First-principles data

[ωB97M-V/SMD//B3LYP-D4] hydrolytic cleavage of the silicon–oxygen bond of the SiO₂ model compound Si(OH)₃-OSi(OH)₃ by H2O in an aqueous medium, 2 further explicit waters, in pure water, associative path (remark: this method missed its lab check): gas-phase electronic contribution to the activation free energy at 25 °C = -8.9 kJ mol⁻¹, continuum solvation term of the activation Gibbs energy ΔG‡ at 25 °C = 32.4 kJ mol⁻¹, vibrational zero-point term in the activation Gibbs energy at T = 25 °C = 10.7 kJ mol⁻¹, thermal enthalpy contribution to the Gibbs free energy of activation at 25 °C = -9.2 kJ mol⁻¹, entropic component of the activation free energy (−TΔS, 25 °C) = 63.5 kJ mol⁻¹
[ωB97M-V/SMD//B3LYP-D4] bond-breaking attack by aqueous HF, with H₃PO₄ present, on the Si–O bond of the low-k SiOCH model cluster Si(CH₃)₃–OSiH₃, 3 further explicit waters, etchant at 1 mol/L, its parts already together, direct path with no adduct (remark: this method missed its lab check): gas-phase electronic contribution to the activation free energy at 25 °C = 42.2 kJ mol⁻¹, continuum solvation term of the activation Gibbs energy ΔG‡ at 25 °C = -5.3 kJ mol⁻¹, vibrational zero-point term in the activation Gibbs energy at T = 25 °C = 5.0 kJ mol⁻¹, thermal enthalpy contribution to the Gibbs free energy of activation at 25 °C = -2.0 kJ mol⁻¹, entropic component of the activation free energy (−TΔS, 25 °C) = 59.7 kJ mol⁻¹
[ωB97M-V/SMD//B3LYP-D4] aqueous Si–O hydrolysis (cluster: Si(OH)₃-OSiF₃, model for: SiO₂, reagent: H2O, assisting species: H₃PO₄), 3 further explicit waters, etchant at 1 mol/L, associative path (remark: this method missed its lab check): gas-phase electronic contribution to the activation free energy at 25 °C = -31.0 kJ mol⁻¹, continuum solvation term of the activation Gibbs energy ΔG‡ at 25 °C = 32.7 kJ mol⁻¹, vibrational zero-point term in the activation Gibbs energy at T = 25 °C = 13.0 kJ mol⁻¹, thermal enthalpy contribution to the Gibbs free energy of activation at 25 °C = -6.7 kJ mol⁻¹, entropic component of the activation free energy (−TΔS, 25 °C) = 70.6 kJ mol⁻¹
[ωB97M-V/SMD//B3LYP-D4] Ge–Si bond oxidation in Ge(OH)₃-SiH₃ (SiGe model cluster) by aqueous HO₂⁻, 3 further explicit waters, etchant at 1 mol/L, multistep oxidation (remark: this method missed its lab check; ωB97M-V's barriers for Ge and SiGe are far above those from measured etch rates): gas-phase electronic contribution to the activation free energy at 25 °C = 143.5 kJ mol⁻¹, continuum solvation term of the activation Gibbs energy ΔG‡ at 25 °C = -48.1 kJ mol⁻¹, vibrational zero-point term in the activation Gibbs energy at T = 25 °C = -10.9 kJ mol⁻¹, thermal enthalpy contribution to the Gibbs free energy of activation at 25 °C = 3.6 kJ mol⁻¹, entropic component of the activation free energy (−TΔS, 25 °C) = -8.0 kJ mol⁻¹
[ωB97M-V/SMD//B3LYP-D4] aqueous cleavage of the Al-O bond of [Al(H2O)5-OH2]³⁺ by water, 3 further explicit waters, in pure water, water exchange (remark: this method missed its lab check; continuum solvation is poor at so high a charge; ωB97M-V's barriers on metals are below measured ones): gas-phase electronic contribution to the activation free energy at 25 °C = 4.9 kJ mol⁻¹, continuum solvation term of the activation Gibbs energy ΔG‡ at 25 °C = 62.9 kJ mol⁻¹, vibrational zero-point term in the activation Gibbs energy at T = 25 °C = -6.7 kJ mol⁻¹, thermal enthalpy contribution to the Gibbs free energy of activation at 25 °C = 0.2 kJ mol⁻¹, entropic component of the activation free energy (−TΔS, 25 °C) = -2.5 kJ mol⁻¹
[ωB97M-V/SMD//B3LYP-D4] silicon–chlorine bond cleavage in SiCl₂(OH)-Cl by HF under aqueous conditions, 3 further explicit waters, etchant at 1 mol/L, associative path (remark: this method missed its lab check): gas-phase electronic contribution to the activation free energy at 25 °C = 44.0 kJ mol⁻¹, continuum solvation term of the activation Gibbs energy ΔG‡ at 25 °C = -49.5 kJ mol⁻¹, vibrational zero-point term in the activation Gibbs energy at T = 25 °C = 1.3 kJ mol⁻¹, thermal enthalpy contribution to the Gibbs free energy of activation at 25 °C = 0.5 kJ mol⁻¹, entropic component of the activation free energy (−TΔS, 25 °C) = 48.9 kJ mol⁻¹
[ωB97M-V/SMD//B3LYP-D4] H₃PO₄-mediated W–O bond scission in the WO₃ model cluster WO₂(OH)-OWO₂OH in water, 3 further explicit waters, etchant at 1 mol/L, a path on which the metal first binds the new group (remark: this method missed its lab check; rough, as its top isn't a saddle; the metal has fewer neighbors than in many solids, so may react far more easily than its film; the metal may hold too few waters; ωB97M-V's barriers on metals are below measured ones; forms with a further bridge, which can be much lower, were left out): gas-phase electronic contribution to the activation free energy at 25 °C = 98.4 kJ mol⁻¹, continuum solvation term of the activation Gibbs energy ΔG‡ at 25 °C = -51.1 kJ mol⁻¹, vibrational zero-point term in the activation Gibbs energy at T = 25 °C = -3.1 kJ mol⁻¹, thermal enthalpy contribution to the Gibbs free energy of activation at 25 °C = -0.6 kJ mol⁻¹, entropic component of the activation free energy (−TΔS, 25 °C) = -0.3 kJ mol⁻¹
[ωB97M-V/SMD//B3LYP-D4] Si–O bond-breaking reaction of water with Si(OH)₃-OSiH₃ (a cluster mimicking SiO₂) promoted by aqueous ethane-1,2-diamine, 3 further explicit waters, etchant at 1 mol/L, associative path (remark: this method missed its lab check): gas-phase electronic contribution to the activation free energy at 25 °C = -17.2 kJ mol⁻¹, continuum solvation term of the activation Gibbs energy ΔG‡ at 25 °C = -18.0 kJ mol⁻¹, vibrational zero-point term in the activation Gibbs energy at T = 25 °C = 21.6 kJ mol⁻¹, thermal enthalpy contribution to the Gibbs free energy of activation at 25 °C = -6.0 kJ mol⁻¹, entropic component of the activation free energy (−TΔS, 25 °C) = 68.4 kJ mol⁻¹
[ωB97M-V/SMD//B3LYP-D4] cleavage of the Hf–O bond of the hafnium silicate cluster model Hf(OH)₃-OSi(OH)₃ by HF₂⁻ in water, 3 further explicit waters, etchant at 1 mol/L, a path on which the metal first binds the new group (remark: this method missed its lab check; rough, as its top isn't a saddle; the metal has fewer neighbors than in many solids, so may react far more easily than its film; the metal may hold too few waters; ωB97M-V's barriers on metals are below measured ones; forms with a further bridge, which can be much lower, were left out): gas-phase electronic contribution to the activation free energy at 25 °C = 75.1 kJ mol⁻¹, continuum solvation term of the activation Gibbs energy ΔG‡ at 25 °C = -4.9 kJ mol⁻¹, vibrational zero-point term in the activation Gibbs energy at T = 25 °C = -6.6 kJ mol⁻¹, thermal enthalpy contribution to the Gibbs free energy of activation at 25 °C = 0.3 kJ mol⁻¹, entropic component of the activation free energy (−TΔS, 25 °C) = -2.5 kJ mol⁻¹
[ωB97M-V/SMD//B3LYP-D4] the aqueous cleavage of the In-P bond of In(OH)2(H2O)-PH2 (a cluster model of InP) by OH⁻, 3 further explicit waters, etchant at 1 mol/L, hydrolysis (remark: this method missed its lab check; the metal has fewer neighbors than in many solids, so may react far more easily than its film; the metal may hold too few waters; ωB97M-V's barriers on metals are below measured ones): gas-phase electronic contribution to the activation free energy at 25 °C = 135.9 kJ mol⁻¹, continuum solvation term of the activation Gibbs energy ΔG‡ at 25 °C = -11.2 kJ mol⁻¹, vibrational zero-point term in the activation Gibbs energy at T = 25 °C = -7.1 kJ mol⁻¹, thermal enthalpy contribution to the Gibbs free energy of activation at 25 °C = 1.0 kJ mol⁻¹, entropic component of the activation free energy (−TΔS, 25 °C) = -2.8 kJ mol⁻¹
[ωB97M-V/SMD//B3LYP-D4] Ge–Si bond scission in Ge(SiH₃)(OH)₂-SiH₃, a molecular model of SiGe, via acidic hydrolysis with H₃O⁺ in water, 3 further explicit waters, etchant at 1 mol/L, direct path with no adduct (remark: this method missed its lab check; probably too high, as the hydronium must stay beside the bond; ωB97M-V's barriers for Ge and SiGe are far above those from measured etch rates): gas-phase electronic contribution to the activation free energy at 25 °C = 159.7 kJ mol⁻¹, continuum solvation term of the activation Gibbs energy ΔG‡ at 25 °C = -31.5 kJ mol⁻¹, vibrational zero-point term in the activation Gibbs energy at T = 25 °C = 4.4 kJ mol⁻¹, thermal enthalpy contribution to the Gibbs free energy of activation at 25 °C = -7.1 kJ mol⁻¹, entropic component of the activation free energy (−TΔS, 25 °C) = 68.1 kJ mol⁻¹
[ωB97M-V/SMD//B3LYP-D4] H₃O⁺-assisted cleavage of the Si–N bond by HF in water for the Si(NH₂)₃-NHSi(CH₃)₃ cluster model of SiCN, 3 further explicit waters, etchant at 1 mol/L, its parts already together, associative path (remark: this method missed its lab check; probably overstates the barrier, as another protonated group would leave first; ωB97M-V's Si-N barriers are far below those from measured etch rates): gas-phase electronic contribution to the activation free energy at 25 °C = 26.8 kJ mol⁻¹, continuum solvation term of the activation Gibbs energy ΔG‡ at 25 °C = 24.7 kJ mol⁻¹, vibrational zero-point term in the activation Gibbs energy at T = 25 °C = -2.0 kJ mol⁻¹, thermal enthalpy contribution to the Gibbs free energy of activation at 25 °C = -1.0 kJ mol⁻¹, entropic component of the activation free energy (−TΔS, 25 °C) = 2.5 kJ mol⁻¹
[ωB97M-V/SMD//B3LYP-D4] wet-etch step in which aqueous F⁻ with NH₄⁺ cleaves the Si-Si bond of SiH(SiH₃)₂-SiH₃ (cluster model of Si), 3 further explicit waters, etchant at 1 mol/L, its parts already together, associative path (remark: this method missed its lab check): gas-phase electronic contribution to the activation free energy at 25 °C = 116.5 kJ mol⁻¹, continuum solvation term of the activation Gibbs energy ΔG‡ at 25 °C = -49.5 kJ mol⁻¹, vibrational zero-point term in the activation Gibbs energy at T = 25 °C = 0.5 kJ mol⁻¹, thermal enthalpy contribution to the Gibbs free energy of activation at 25 °C = 2.7 kJ mol⁻¹, entropic component of the activation free energy (−TΔS, 25 °C) = 48.5 kJ mol⁻¹
[ωB97M-V/SMD//B3LYP-D4] aqueous etch step in which H2O, aided by H₃PO₄, breaks the Si-N bond of Si(NH₂)-NH at one corner of the silicon nitride model cage Si₄(NH)₆ with H on the other corners, 3 further explicit waters, etchant at 1 mol/L, associative path (remark: this method missed its lab check; ωB97M-V's Si-N barriers are far below those from measured etch rates): gas-phase electronic contribution to the activation free energy at 25 °C = -6.9 kJ mol⁻¹, continuum solvation term of the activation Gibbs energy ΔG‡ at 25 °C = 14.2 kJ mol⁻¹, vibrational zero-point term in the activation Gibbs energy at T = 25 °C = 4.2 kJ mol⁻¹, thermal enthalpy contribution to the Gibbs free energy of activation at 25 °C = -3.0 kJ mol⁻¹, entropic component of the activation free energy (−TΔS, 25 °C) = 6.5 kJ mol⁻¹
[ωB97M-V/SMD//B3LYP-D4] aqueous cleavage of the Si-O bond of Si(CH3)3-OSi(OH)3 (a cluster model of a silylated oxide or low-k film) by water (helped by NH4⁺), 3 further explicit waters, etchant at 1 mol/L, direct path with no adduct (remark: this method missed its lab check): gas-phase electronic contribution to the activation free energy at 25 °C = 29.5 kJ mol⁻¹, continuum solvation term of the activation Gibbs energy ΔG‡ at 25 °C = 43.3 kJ mol⁻¹, vibrational zero-point term in the activation Gibbs energy at T = 25 °C = 0.4 kJ mol⁻¹, thermal enthalpy contribution to the Gibbs free energy of activation at 25 °C = -0.2 kJ mol⁻¹, entropic component of the activation free energy (−TΔS, 25 °C) = 54.8 kJ mol⁻¹
[ωB97M-V/SMD//B3LYP-D4] the aqueous cleavage of the Si-C bond of Si(OSiH3)(OH)2-CH3 (a cluster model of a low-k organosilicate) by HF2⁻, 3 further explicit waters, etchant at 1 mol/L, associative path (remark: this method missed its lab check): gas-phase electronic contribution to the activation free energy at 25 °C = 50.3 kJ mol⁻¹, continuum solvation term of the activation Gibbs energy ΔG‡ at 25 °C = 48.8 kJ mol⁻¹, vibrational zero-point term in the activation Gibbs energy at T = 25 °C = 3.3 kJ mol⁻¹, thermal enthalpy contribution to the Gibbs free energy of activation at 25 °C = 1.2 kJ mol⁻¹, entropic component of the activation free energy (−TΔS, 25 °C) = 50.1 kJ mol⁻¹
[ωB97M-V/SMD//B3LYP-D4] the aqueous cleavage of the Si-Si bond of Si(SiH3)F2-SiH3 (a cluster model of silicon) by water, 3 further explicit waters, in pure water, associative path (remark: this method missed its lab check): gas-phase electronic contribution to the activation free energy at 25 °C = 118.3 kJ mol⁻¹, continuum solvation term of the activation Gibbs energy ΔG‡ at 25 °C = -85.1 kJ mol⁻¹, vibrational zero-point term in the activation Gibbs energy at T = 25 °C = 0.7 kJ mol⁻¹, thermal enthalpy contribution to the Gibbs free energy of activation at 25 °C = -2.1 kJ mol⁻¹, entropic component of the activation free energy (−TΔS, 25 °C) = 47.5 kJ mol⁻¹
[ωB97M-V/SMD//B3LYP-D4] aqueous cleavage of the B-O bond of B(OH)2-OPO(OH)2 (a cluster model of borophosphosilicate glass) by water, 3 further explicit waters, in pure water, associative path (remark: this method missed its lab check): gas-phase electronic contribution to the activation free energy at 25 °C = 109.3 kJ mol⁻¹, continuum solvation term of the activation Gibbs energy ΔG‡ at 25 °C = -94.6 kJ mol⁻¹, vibrational zero-point term in the activation Gibbs energy at T = 25 °C = 1.7 kJ mol⁻¹, thermal enthalpy contribution to the Gibbs free energy of activation at 25 °C = -1.8 kJ mol⁻¹, entropic component of the activation free energy (−TΔS, 25 °C) = 5.9 kJ mol⁻¹
[ωB97M-V/SMD//B3LYP-D4] the aqueous oxidation of the Ge-Si bond of GeH(SiH3)F-SiH3 (a cluster model of SiGe) by H2O2, 3 further explicit waters, etchant at 1 mol/L, multistep oxidation (remark: this method missed its lab check; ωB97M-V's barriers for Ge and SiGe are far above those from measured etch rates): gas-phase electronic contribution to the activation free energy at 25 °C = 13.0 kJ mol⁻¹, continuum solvation term of the activation Gibbs energy ΔG‡ at 25 °C = 31.0 kJ mol⁻¹, vibrational zero-point term in the activation Gibbs energy at T = 25 °C = 1.7 kJ mol⁻¹, thermal enthalpy contribution to the Gibbs free energy of activation at 25 °C = -1.9 kJ mol⁻¹, entropic component of the activation free energy (−TΔS, 25 °C) = 55.8 kJ mol⁻¹
[ωB97M-V/SMD//B3LYP-D4] HCl-mediated Ga–As bond scission in the GaAs model cluster GaCl₂(H₂O)-AsH₂ in water, 3 further explicit waters, etchant at 1 mol/L, its parts already together, a path on which the metal first binds the new group (remark: this method missed its lab check; the metal has fewer neighbors than in many solids, so may react far more easily than its film; the metal may hold too few waters; ωB97M-V's barriers on metals are below measured ones): gas-phase electronic contribution to the activation free energy at 25 °C = 49.1 kJ mol⁻¹, continuum solvation term of the activation Gibbs energy ΔG‡ at 25 °C = 5.5 kJ mol⁻¹, vibrational zero-point term in the activation Gibbs energy at T = 25 °C = -9.3 kJ mol⁻¹, thermal enthalpy contribution to the Gibbs free energy of activation at 25 °C = -2.3 kJ mol⁻¹, entropic component of the activation free energy (−TΔS, 25 °C) = 6.2 kJ mol⁻¹
[ωB97M-V/SMD//B3LYP-D4] aqueous cleavage of the Si-H bond of Si(OSiH3)2(SiH3)-H (a cluster model of silicon's native oxide) by F⁻, 3 further explicit waters, etchant at 1 mol/L, associative path (remark: this method missed its lab check): gas-phase electronic contribution to the activation free energy at 25 °C = -57.8 kJ mol⁻¹, continuum solvation term of the activation Gibbs energy ΔG‡ at 25 °C = 68.0 kJ mol⁻¹, vibrational zero-point term in the activation Gibbs energy at T = 25 °C = -3.3 kJ mol⁻¹, thermal enthalpy contribution to the Gibbs free energy of activation at 25 °C = -4.3 kJ mol⁻¹, entropic component of the activation free energy (−TΔS, 25 °C) = 68.7 kJ mol⁻¹
[ωB97M-V/SMD//B3LYP-D4] Si-Ge bond breaking by NH₂O⁻(aq) in SiGe modeled as a Si(GeH₃)(OH)₂-GeH₃ cluster, 3 further explicit waters, etchant at 1 mol/L, associative path (remark: this method missed its lab check; ωB97M-V's barriers for Ge and SiGe are far above those from measured etch rates): gas-phase electronic contribution to the activation free energy at 25 °C = 46.9 kJ mol⁻¹, continuum solvation term of the activation Gibbs energy ΔG‡ at 25 °C = -12.2 kJ mol⁻¹, vibrational zero-point term in the activation Gibbs energy at T = 25 °C = -2.4 kJ mol⁻¹, thermal enthalpy contribution to the Gibbs free energy of activation at 25 °C = -3.2 kJ mol⁻¹, entropic component of the activation free energy (−TΔS, 25 °C) = 8.9 kJ mol⁻¹
[ωB97M-V/SMD//B3LYP-D4] the aqueous cleavage of the Si-N bond of Si(NHSiH3)2F-NHSiH3 (a cluster model of silicon nitride) by HF with acetic acid, 3 further explicit waters, etchant at 1 mol/L, its parts already together, associative path (remark: this method missed its lab check; ωB97M-V's Si-N barriers are far below those from measured etch rates): gas-phase electronic contribution to the activation free energy at 25 °C = -26.1 kJ mol⁻¹, continuum solvation term of the activation Gibbs energy ΔG‡ at 25 °C = 3.8 kJ mol⁻¹, vibrational zero-point term in the activation Gibbs energy at T = 25 °C = 8.6 kJ mol⁻¹, thermal enthalpy contribution to the Gibbs free energy of activation at 25 °C = -1.1 kJ mol⁻¹, entropic component of the activation free energy (−TΔS, 25 °C) = 60.6 kJ mol⁻¹
[ωB97M-V/SMD//B3LYP-D4] aqueous cleavage of the Ti-N bond of Ti(OH)3-NHTi(OH)3 (a cluster model of the oxidised surface of a nitride of Ti) by HF2⁻ with NH4⁺, 3 further explicit waters, etchant at 1 mol/L, its parts already together, a path on which the metal first binds the new group (remark: this method missed its lab check; the metal has fewer neighbors than in many solids, so may react far more easily than its film; the metal may hold too few waters; ωB97M-V's barriers on metals are below measured ones; forms with a further bridge, which can be much lower, were left out): gas-phase electronic contribution to the activation free energy at 25 °C = 4.0 kJ mol⁻¹, continuum solvation term of the activation Gibbs energy ΔG‡ at 25 °C = 41.4 kJ mol⁻¹, vibrational zero-point term in the activation Gibbs energy at T = 25 °C = -11.5 kJ mol⁻¹, thermal enthalpy contribution to the Gibbs free energy of activation at 25 °C = 2.6 kJ mol⁻¹, entropic component of the activation free energy (−TΔS, 25 °C) = -8.2 kJ mol⁻¹